Calculated properties

monoclinic ZrO2 [P21/c], C on O's site next to Y on Zr's site, charge +3, on the O site with 3 Zr at 2.05 to 2.16 Å
functional: r²SCAN
remark: such values missed their lab check
initial-state O 1s binding-energy shift from the perfect crystal (one atom 4.3 Å from the defect's centre): 0.79 eV
initial-state O 1s binding-energy shift from the perfect crystal (one atom 4.4 Å from the defect's centre): 0.76 eV
initial-state O 1s binding-energy shift from the perfect crystal (one atom 5.5 Å from the defect's centre): 0.77 eV